CsLi2TeCl in I4mm by r2SCAN+rVV10 shifted to the HSE06 gap -> refractive index for 589 nm light polarised normal to the c axis 2.00, refractive index n in the crystallographic c direction at λ = 589 nm 2.02
C14H4O6 in P21/c by r2SCAN+rVV10 shifted to the HSE06 gap -> refractive index at 589 nm at 7° to the c axis 2.07, refractive index n for 589 nm light polarised nearly normal to the b–c plane 2.35, b-axis refractive index at 589 nm 2.35
RbK2H3 in Immm by r2SCAN shifted to the HSE06 gap -> RI at 589 nm (along a) 1.63, b-axis refractive index at 589 nm 1.64, refractive index n in the crystallographic c direction at λ = 589 nm 1.63
AcBi2O4Br in P4/mmm by r2SCAN shifted to the HSE06 gap -> refractive index for 589 nm light polarised normal to the c axis 2.44, refractive index n in the crystallographic c direction at λ = 589 nm 2.23
MgMnP2O7 in P-1 by r2SCAN+U shifted to the HSE06 gap -> refractive index at 589 nm at 26° to the c axis 1.64, refractive index for 589 nm light polarised at an angle of 37° to the b-axis 1.66, RI at 589 nm (vibration direction 27° from a) 1.67
RaZrV2O8 in P-3m1 by r2SCAN shifted to the HSE06 gap -> refractive index for 589 nm light polarised normal to the c axis 1.95, refractive index n in the crystallographic c direction at λ = 589 nm 2.01
Ni3Cr2O8 in C2221 by r2SCAN+U shifted to the HSE06 gap -> RI at 589 nm (along a) 3.59, b-axis refractive index at 589 nm 3.35, refractive index n in the crystallographic c direction at λ = 589 nm 2.84
C3H8CoN2O6 in P212121 by r2SCAN+U+rVV10 shifted to the HSE06 gap -> RI at 589 nm (along a) 1.56, b-axis refractive index at 589 nm 1.59, refractive index n in the crystallographic c direction at λ = 589 nm 1.59
TlSr2PuBr8 in P2/m by r2SCAN+rVV10 shifted to the HSE06 gap -> refractive index at 589 nm at 21° to the c axis 1.78, RI at 589 nm (vibration direction 21° from a) 1.80, b-axis refractive index at 589 nm 1.82
CsAl3P6O20 in Aea2 by r2SCAN shifted to the HSE06 gap -> RI at 589 nm (along a) 1.54, b-axis refractive index at 589 nm 1.54, refractive index n in the crystallographic c direction at λ = 589 nm 1.55
MoP5O15 in P21/m by r2SCAN+U+rVV10 shifted to the HSE06 gap -> b-axis refractive index at 589 nm 1.66, refractive index at 589 nm at 11° to the c axis 1.80, RI at 589 nm (vibration direction 25° from a) 1.86
Na3Ni2SnO6 in P-1 by r2SCAN+U shifted to the HSE06 gap -> refractive index at 589 nm at 10° to the c axis 1.98, RI at 589 nm (vibration direction 60° from a) 2.52, refractive index for 589 nm light polarised at an angle of 31° to the b-axis 3.68
NiFeTa4O12 in Cmmm by r2SCAN+U shifted to the HSE06 gap -> RI at 589 nm (along a) 2.28, b-axis refractive index at 589 nm 2.32, refractive index n in the crystallographic c direction at λ = 589 nm 2.39
Li2FePuO6 in R3 by r2SCAN+U shifted to the HSE06 gap -> refractive index for 589 nm light polarised normal to the c axis 2.80, refractive index n in the crystallographic c direction at λ = 589 nm 2.88
Zn2MnBr6 in Ibam by r2SCAN+U+rVV10 shifted to the HSE06 gap -> RI at 589 nm (along a) 1.91, b-axis refractive index at 589 nm 1.87, refractive index n in the crystallographic c direction at λ = 589 nm 1.87
TlNpSe2F in P21/m by r2SCAN+rVV10 shifted to the HSE06 gap -> RI at 589 nm (vibration direction 8° from a) 2.39, refractive index at 589 nm nearly normal to the ab plane 2.86, b-axis refractive index at 589 nm 3.06